DFT results

transition-state theory on ωB97M-V//r2SCAN+rVV10 predicts that the reaction Si3H8 → SiH(SiH3)2* + H* on a-Al2O3 (7.2 OH/nm²) (1.11 nm² supercell, gas pressure 10 Pa) (remark: r2SCAN+rVV10 missed its lab check on sticking probabilities; a higher saddle may lie on the way; a product has no bond to the surface, and might desorb; includes a surface proton's move; one patch of a glass that a learned potential made; the product can fall back, so it assumes a further step that takes 1 s; the slab has a lower form; with estimated vibrations) has a log₁₀ of the net reaction rate per surface site (s⁻¹) at 150 °C, side reactions ignored of -11.9, a log₁₀ of the net reaction rate per surface site (s⁻¹) at 250 °C, side reactions ignored of -12.5, a log₁₀ of the net reaction rate per surface site (s⁻¹) at 350 °C, side reactions ignored of -12.8 and a log₁₀ of the net reaction rate per surface site (s⁻¹) at 450 °C, side reactions ignored of -13.1.
RPBE//rev-vdW-DF2 gives the reaction tmm* → CH2C(CH)CH2* + H* on Ru(10-11) (tmm: trimethylenemethane) an activation energy (E_a) relative to the adsorbed reactant state of 0.48 eV.
r²SCAN gives an In atom (bonded to 4 O; to 5 O without the defect; 2.19 Å from the defect) at an O vacancy (charge 0; the missing O was bonded to 1 In, 1 Ga and 2 Zn; nearest metals Ga at 1.6 Å, Zn at 1.8 Å, In at 2.2 Å, Zn at 2.6 Å and Ga at 3.5 Å) in amorphous InGaZnO4 of low density (5.53 g/cm³) (remark: such values missed their lab check, which had only other elements; a learned potential made the glass) a ¹¹⁵In nuclear quadrupole coupling constant (C_Q) of -172 MHz and an electric field gradient asymmetry parameter of 0.68.
GGA-PBEsol predicts that a 6-atom Cu cluster on bare β-Mo2N(001) (most favorable lying-down configuration) (remark: the flat form isn't level) has a shortest Cu-Cu distance in the cluster of 2.36 Å, a shortest adsorbate–N(surface) distance of 2.01 Å, a sum of the Bader charges of the cluster atoms of -1.08 e, a cluster net spin magnetic moment from Hirshfeld analysis of 0.0 μ_B and an adhesion energy relative to the free cluster frozen in its supported geometry (positive = bound) of 13.35 eV.
rev-vdW-DF2 predicts that H2O2 adsorbed on bare Ti-terminated TiN(111) (coverage 1.08 per nm², reacted: split into 2 × OH (on Ti), 1 O-O bond opened) (remark: the same calculation in r2SCAN+rVV10 missed its lab check; may include a change of the slab's magnetic state) has an adsorption energy with surface reaction, referenced to the gas-phase molecule (exothermic negative) of -8.83 eV.
r2SCAN+rVV10 gives the etch step (*O)(*Si)(*SiF)SiF + HF(g) → (*O)(*Si)SiF2 + *SiHF (HF breaking the Si-Si dimer bond; O inserted in one of its back bonds) on (2×1) Si(100) with one fluorine atom chemisorbed on each atom of the surface dimers (1.18 nm² surface cell) a ZPE correction to the activation energy from the adsorbed state of -0.07 eV, a ZPE(TS) − ZPE(separated reactants) of -0.03 eV, a ZPE(adsorbed reactant state) − ZPE(separated reactants) of 0.04 eV and a vibrational zero-point correction to the product energy with respect to the infinitely separated reactants of 0.05 eV.
PBEsol on HSE06 geometries predicts that F on C's site in C in Fd-3m (charge 0, spin 3/2, about C3v symmetry, nucleus: C with 4 C at 1.47 to 1.55 Å, 1.47 Å from the atom with the most spin, mean of 3 alike) (remark: a state with opposed spins is lower; not HSE06's ground state) has an isotropic ¹³C hyperfine coupling constant of -8.09 MHz, a dipolar ¹³C hyperfine coupling constant T (A∥ = a_iso + 2T) of 0.62 MHz and a spin density integrated over the atom's Voronoi cell of 0.008 electrons.
r2SCAN ΔSCF gives an In atom (with a share of the trapped electrons; neighbours O at 2.15, 2.27, 2.36 and 2.39 Å; nearest metal Zn at 2.91 Å; 2.65 Å from the defect) at interstitial H (charge -1; as a hydroxyl; nearest metals Zn at 2.3 Å, Zn at 2.5 Å, In at 2.6 Å, In at 2.6 Å and In at 2.9 Å) in amorphous 3:1:2 indium-gallium-zinc oxide (remark: not checked against measurements; a learned potential made the glass; it may ionize in a larger cell; metals trap two of the electrons, and in HSE06 such forms are almost never as stable as charge +1; without the cell's charged background, about 0.2 eV higher per unit of positive charge) a ΔE_B(In 3d) with respect to the pristine-film In average of -0.33 eV.
r²SCAN gives orthorhombic Al4NiLu in Cmcm, #63 (crystal structure from r2SCAN, cell edges a, c, b in order of increasing length) a mean Fermi velocity v_F of 6.76 ×10⁵ m/s.
r²SCAN gives an extra Ru atom in amorphous HfSiO4 (charge -1, mean over cells' lowest sites) (remark: a learned potential made the glass) a net Bader charge of Ru of -0.12 e and a spin moment of the whole cell (N↑ − N↓) of 1 μ_B.
r²SCAN gives an O atom (bonded to 3 In; to 3 In and 1 Zn without the defect; 1.67 Å from the defect) at interstitial H (charge +1; as a hydroxyl; nearest metals Zn at 2.2 Å, Ga at 2.4 Å, In at 2.5 Å, In at 2.8 Å and In at 2.9 Å) in amorphous 5:1:3 indium-gallium-zinc oxide (remark: not checked against measurements; a learned potential made the glass; without the cell's charged background, about 0.2 eV higher per unit of positive charge; with the core hole its sign may differ) an initial-state O 1s core-level binding energy shift relative to the O average in the defect-free film of -0.16 eV and a defect-induced initial-state shift in the O 1s binding energy of the same atom of -0.01 eV.
scalar-relativistic ωB97M-V gives a free pair of neutral tantalum and osmium atoms (ΔE = E_pair − ΣE_atom, lowest electronic state identified) (remark: not checked against measurements) a potential energy of interaction with the atoms 1 Å apart of 269.3 eV.